DFT results

When Y₂MgPdO₆ (yttrium magnesium palladium oxide) (P2₁/c) is calculated with DFT (r2SCAN), the elastic stiffness C11 is 269 GPa, the elastic stiffness C12 is 142 GPa, the elastic stiffness C13 is 107 GPa, the elastic stiffness C22 is 299 GPa, the elastic stiffness C23 is 125 GPa and the elastic stiffness C33 is 271 GPa.